Calculated properties

Formula & Symmetry & Case & Theory & Remark & Result \\
\hline
Pb3Sn2SeTe4 & R-3m & - & MACE-MPA-0 (machine-learned potential) & - & elastic constant C44 31.12 GPa; Poisson's ratio (Hill average) 0.276; longitudinal speed of sound in a polycrystal 3.008 km/s; transverse speed of sound in a polycrystal 1.673 km/s; elastic Debye temperature 172.5 K \\
niobium silicide Nb5Si & Cmmm & on the lattice of Nb5Ga & PET-OMAD-S (machine-learned potential) & without LO-TO splitting & top optical phonon 274 cm-1 \\
silver gallium thallium oxide Ag2GaTlO4 & P-3m1 & - & r2SCAN & - & volume 14.0 Å³/atom \\
hcp Pd & P63/mmc & - & LDA & without LO-TO splitting & top optical phonon 232 cm-1 \\